1. Ac1 Al2 (P6/mmm, No. 191): r2SCAN meta-GGA root-mean-square band velocity at EF 5.26 10⁵ m/s, ωp,a 3.89 eV, b-axis plasma frequency 3.89 eV, plasma frequency along the c axis 3.33 eV
2. Mg4 O9 V2 (P-3c1, No. 165): r2SCAN meta-GGA ρ 3.83 g cm⁻³, signed distance to the hull of all other phases (positive above) 70 meV atom⁻¹, cohesive energy Ec 5.57 eV atom⁻¹
3. N6 Nb5 (Cmmm, No. 65): r2SCAN meta-GGA ΔHf -1.19 eV atom⁻¹
4. In3 Ir2 Rh4 S4 Sb1 (P2, No. 3): HSE06 hybrid DFT calculated direct band gap 0.80 eV, calculated E_gap with SO coupling 0.29 eV, ρ 9.32 g cm⁻³, signed distance to the hull of all other phases (positive above) 24 meV atom⁻¹